First-principles data

compound & space group & case & theory & remark & magnetization M [μB per atom] \\
\hline
ZrCoC & P-62m & - & r²SCAN+SOC & - & 0.38 \\
H₂MnOCl₂ & Pnma & (100) surface, 4.4 Å film & HSE12 & - & 0.83 \\
Tl₄Cr₂F₂I₃Cl₃ & C2 & - & DFT-PBEsol & - & 0.57 \\
VMnFeAl intermetallic & F4̄3m & (110) surface, 4.0 Å film & vdW-DF2 & doubtful & 0.65 \\
HfCu₂In intermetallic & - & thin film exposing the (110) face, about 9 Å thick, with Co for the outermost Cu & HISS & doubtful: the result may owe much to the strain of another method's geometry & 0.30 \\
RuIr₂Co intermetallic & I4/mmm & (100) surface, 3.7 Å film & DFT-PBEsol & doubtful: the cells may be in different spin or electronic states, so their differences needn't come from the stated change & 0.46 \\
iron cobalt silicide (Fe₄CoSi) & P4/mmm & - & DFT (LDA) & - & 1.75 \\
strontium uranium nickel oxide (Sr₂UNiO₆) & Fm3̄m & - & hybrid DFT (HSE06) & - & 0.20 \\
Fe4PtNi & Pmmm & (110) surface, 4.2 Å film & hybrid DFT (HSE06) & - & 2.38 \\
MnPtCuAl intermetallic & F4̄3m & (110) surface, 6.4 Å film & vdW-DF-cx & - & 1.01 \\
vanadium chromium manganese silicide (VCrMnSi) & F4̄3m & - & DFT-PBEsol & - & 0.45 \\
TiPd₃Zn₂ intermetallic & P4/mmm & - & DFT (r2SCAN) & - & 0.13 \\
FePt₄Ni₃ intermetallic & I4/mmm & - & hybrid DFT (HSE06) & - & 1.05 \\
Fe₂ZnAl intermetallic & I4̄m2 & - & r²SCAN+rVV10 & - & 1.24 \\
Mn₂Co₃NiAu₂N & Fmm2 & - & DFT (LDA) & - & 1.02 \\
FeIr2Pd & R-3m & (11-20) surface, 4.0 Å film & DFT (r2SCAN) & - & 0.82 \\
Ni₇Al intermetallic & I4/mmm & (100) surface, 7.0 Å film & hybrid DFT (HSE06) & doubtful: the cells may be in different spin or electronic states, so their differences needn't come from the stated change & 0.63 \\
RuCo₂PtAl₄ intermetallic & R3̄m & (112̄0) surface, 4.1 Å film & MS-PBEl & - & 0.38 \\
Ti₂V₂Mn intermetallic & I4/mmm & (110) surface, 4.3 Å film & DFT-PBEsol & - & 0.39 \\
vanadium tin oxide (VSnO₂) & R3̄m & - & DFT (r2SCAN) & - & 0.50 \\
Ti₄TaFe₅ intermetallic & P4/mmm & (110) surface, 8.3 Å film & DFT (r2SCAN) & doubtful & 0.34 \\
rubidium europium sulfide (RbEuS₂) & R3̄m & - & DFT-PBEsol & - & 1.50 \\
Fe2Co & P-6m2 & (11-20) surface, 7.3 Å film & hybrid DFT (HSE06) & doubtful: the cells may differ in a second way, such as a distortion that only some of them made, so their differences needn't come from the stated change & 2.63 \\
Fe2Pt4Pd3 & C2/m & - & EV93 & - & 0.93 \\
sodium magnesium copper fluoride (NaMgCuF₆) & P312 & - & DFT-PBEsol & - & 0.22 \\
RuCoGa₂ intermetallic & Fm3̄m & (110) surface, 6.2 Å film & DFT (LDA) & doubtful & 0.11 \\
scheelite CeNbO₄ & - & - & WC & - & 0.17 \\
CoPdNi intermetallic & C2/m & - & DFT-PBEsol & - & 0.94 \\
UFe2Si2 & I4/mmm & (100) surface, 7.8 Å film & DFT (LDA) & doubtful & 0.08 \\
ilmenite NiTiO3 & R-3 & (11-20) surface, 5.0 Å film & r²SCAN+rVV10 & not the ground state & 0.40 \\
Ti3Co2Ru2Al & C2/m & - & DFT (r2SCAN) & - & 0.13 \\
sodium nickel oxide (NaNiO₂) & P2₁/c & (010) surface, 13.5 Å film & DFT-PBEsol & - & 0.25 \\